Calculated properties

Q: What does r2SCAN meta-GGA give for Gd(NO3)(OH)2 (P21)?
A: The magnetic moment is 0.78 μB per atom.

Q: What does rVV10 give for Co2B (I4/mcm)?
A: The magnetic moment is 0.66 μB per atom.
Measurements on Co2B (I4/mcm) find a saturation moment per atom of 0.507 μB (printed per 3d atom).